First-principles data

The (100) face of orthorhombic BaBiO2Cl (Cmcm) (film 8.7 angstroms in thickness) was studied in r2SCAN+D3(BJ), where its specific surface energy equals 1.09 J/m².
The (11-20) face of hexagonal AlB2 (P6/mmm) (film 4.5 angstroms in thickness) was studied in rev-vdW-DF2 (remark: doubtful: it includes the strain energy of another functional's geometry), where its specific surface energy equals 2.38 J/m².
Within r2SCAN+rVV10, the (110) surface of Cs2SiF6 (Fm-3m) (9.4 Å film) is found to have a specific surface energy of 0.26 J/m².
Within MACE-MPA-0 (machine-learned potential), the (110) face of c-BN (film 9.0 angstroms in thickness) is found to have a specific surface energy of 2.88 J/m².
Within DFT (PBEsol), the (110) face of chalcopyrite MgSiAs2 (film 4.2 angstroms in thickness) is found to have a specific surface energy of 0.62 J/m².
Within DFT-LDA, the (11-20) surface of PdPtTe2 (R3m) (6.0 Å film) (remark: doubtful: it includes the strain energy of another functional's geometry) is found to have a specific surface energy of 0.85 J/m².
The (11-20) face of NiAs-type PdSb (film 8.1 angstroms in thickness) was studied in PET-OMAD-S (machine-learned potential), where its specific surface energy equals 0.86 J/m².
Within optB88-vdW, the (11-20) face of hexagonal ordered Ta0.5Nb0.5N (P-6m2) (film 8.9 angstroms in thickness) (remark: doubtful: it includes the strain energy of another functional's geometry) is found to have a specific surface energy of 2.81 J/m².
Within PET-OMat-S (machine-learned potential), the (010) face of orthorhombic ordered PtGe0.5Si0.5 (Pmc21) (film 12.0 angstroms in thickness) is found to have a specific surface energy of 1.48 J/m².
Within SevenNet-0 (machine-learned potential), the (100) face of tetragonal LaIrSi3 (I4mm) (film 8.5 angstroms in thickness) is found to have a specific surface energy of 1.01 J/m².
The (101) face of TlSe-type TlInTe2 (film 8.1 angstroms in thickness) was studied in DFT-LDA, where its specific surface energy equals 0.49 J/m².
The (10-10) surface of wurtzite AlN (P63mc) (16.3 Å film) was studied in SevenNet-0 (machine-learned potential), where its specific surface energy equals 2.08 J/m².
The (11-20) face of rhombohedral CuCrS2 (R3m) (film 5.2 angstroms in thickness) was studied in DFT (PBEsol), where its specific surface energy equals 0.78 J/m².
The (001) surface of Mg3Zn2O5 (Immm) (22.7 Å film) was studied in PBE+D2 (remark: doubtful: it includes the strain energy of another functional's geometry), where its specific surface energy equals 1.90 J/m².
Within DFT-LDA, the (0001) surface of corundum-type Ti2O3 (R-3c) (9.3 Å film) (remark: doubtful: it includes the strain energy of another functional's geometry) is found to have a specific surface energy of 2.19 J/m².
Within DFT (PBE), the (100) surface of Ag2NiSn (P4/nmm) (8.3 Å film) is found to have a specific surface energy of 0.97 J/m².
The (10-10) surface of MgTe (P6422) (10.3 Å film) was studied in MS2 (remark: doubtful: it includes the strain energy of another functional's geometry), where its specific surface energy equals 0.43 J/m².
Within r2SCAN+D3(BJ), the (11-20) face of rhombohedral ordered Hg0.8Zn0.2Se (R3m) (film 6.4 angstroms in thickness) (remark: doubtful: it includes the strain energy of another functional's geometry) is found to have a specific surface energy of 0.34 J/m².
The (010) face of orthorhombic ordered Zr0.5Ti0.5N (Pmmn) (film 8.8 angstroms in thickness) was studied in PET-OMAD-S (machine-learned potential), where its specific surface energy equals 1.28 J/m².
The (11-20) face of trigonal ordered PbS0.5Te0.5 (P3m1) (film 8.6 angstroms in thickness) was studied in DFT (PBEsol), where its specific surface energy equals 0.30 J/m².
Within PET-OMat-S (machine-learned potential), the (10-10) face of wurtzite AlP (film 13.5 angstroms in thickness) is found to have a specific surface energy of 0.79 J/m².
The (100) surface of TiWTe8 (P422) (12.9 Å film) was studied in DFT (PBE) (remark: doubtful: it includes the strain energy of another functional's geometry), where its specific surface energy equals 0.07 J/m².
The (001) face of fcc Ni (film 8.8 angstroms in thickness) was studied in DFT (PBE), where its specific surface energy equals 2.25 J/m². Experiment gives Ni (Fm-3m) a mean surface energy of 2.28 J/m².
Within DFT-LDA, the (010) surface of LiSbSe2 (Cm) (8.4 Å film) is found to have a specific surface energy of 0.33 J/m².
The (110) surface of KInS2 (I-42d) (7.6 Å film) was studied in DFT (PBEsol), where its specific surface energy equals 0.40 J/m².
Within r2SCAN meta-GGA, the (11-20) surface of V2MnCoSb2 (R3m) (4.1 Å film) (remark: doubtful: it includes the strain energy of another functional's geometry) is found to have a specific surface energy of 1.77 J/m².
The (010) surface of Ta2O5 (Cmmm) (19.5 Å film) was studied in DFT (PBE) (remark: doubtful: it includes the strain energy of another functional's geometry), where its specific surface energy equals 0.62 J/m².
The (10-10) surface of Ag2In3 (P-3m1) (12.4 Å film) was studied in PW91 (remark: doubtful: it includes the strain energy of another functional's geometry), where its specific surface energy equals 0.64 J/m².
Within WC, the (110) face of tetragonal Ti2AuCu (P4mm) (film 6.8 angstroms in thickness) (remark: doubtful: it includes the strain energy of another functional's geometry) is found to have a specific surface energy of 2.06 J/m².
Within DFT (PBE), the (11-20) surface of Ga5P3As2 (R3m) (5.9 Å film) is found to have a specific surface energy of 0.69 J/m².
The (110) surface of BaCaSi4 (C2221) (6.5 Å film) was studied in DFT (PBEsol), where its specific surface energy equals 0.76 J/m².
Within DFT (PBE), the (001) surface of Co3Al4 (C2/m) (9.0 Å film) (remark: doubtful: it includes the strain energy of another functional's geometry) is found to have a specific surface energy of 1.79 J/m².